1. alpha-germanium(II) telluride in R3m, rhombohedral, (11-20) surface, thickness t = 12.7 Å: LDA electron affinity 4.24 eV [measured: GeTe (R3m): electron affinity 4.2 eV (2e+20 carriers per cm³, from Al-Al2O3-GeTe junction, tunnelling)]
2. CdI2-type stannic selenide, freestanding sheet, 4 monolayers: r2SCAN+rVV10 electron affinity 5.35 eV [measured: SnSe2 (P-3m1): electron affinity 5.18 eV (n-type)]
3. orthorhombic CsAgCl2, (001) surface, thickness t = 8.7 Å: GGA-PBE electron affinity 2.75 eV
4. Li2MnO2F in Cc, monoclinic, (010) surface, thickness t = 8.7 Å: MS2 electron affinity 3.59 eV
5. MgZn2Te3 in P3m1, (11-20) surface, 8.7 Å film: GGA-PBEsol electron affinity 3.41 eV
6. CsCl-type caesium auride, (110) surface, thickness t = 12.4 Å: GGA-PBEsol electron affinity 2.43 eV [measured: CsAu (Pm-3m): electron affinity 1.5 eV]
7. Sb2Se2Te in R3m, rhombohedral, freestanding sheet, 3 monolayers: r2SCAN+D3(BJ) (remark: doubtful) electron affinity 4.13 eV
8. HInO2 in Pmn21, orthorhombic, (110) surface, thickness t = 13.6 Å: HSE06@PBE electron affinity 4.98 eV
9. Al3PAs2 in P3m1, (11-20) surface, 7.9 Å film: r2SCAN+D3(BJ) electron affinity 4.18 eV
10. ZrV2O6H2, neutral vanadium vacancy (Vac_V) in a sheet, 33 atoms per supercell: HSE06 (remark: doubtful) electron affinity 4.67 eV
11. GaTe (gallium monotelluride) in R3m, rhombohedral, freestanding sheet, 1-layer: PBE+D3(BJ) electron affinity 3.79 eV
12. YSc4N5 in C2/m, monoclinic, (100) surface, thickness t = 18.8 Å: GGA-PBE electron affinity 3.51 eV
13. chalcopyrite BeSnAs2 in I-42d, tetragonal, (110) surface, thickness t = 15.8 Å: GGA-PBEsol electron affinity 4.60 eV
14. MgNiO2 in R-3m, rhombohedral, (10-10) surface, thickness t = 3.5 Å: PBEsol+U electron affinity 3.24 eV
15. CuPt-ordered GaAlAs2, (11-20) surface, thickness t = 4.1 Å: WC electron affinity 3.58 eV
16. ZrSn3Se8 in P-3m1, trigonal, freestanding sheet, 2 monolayers: LAK electron affinity 5.58 eV